DFT results

hybrid DFT (HSE06) predicts that InGa3PAs2Sb [No. 25] (remark: doubtful: it includes the strain energy of another functional's geometry) has a formation energy referenced to the Pmm2 phases of In4PAs2Sb and Ga4PAs2Sb of -1.122 meV atom⁻¹.